Simulation summary

formula & symmetry & theory & calculated lowest direct bandgap [eV] & calculated band gap in the presence of spin-orbit coupling [eV] \\
\hline
C15H15N3S & P-1 & HSE & 3.52 & 3.36 \\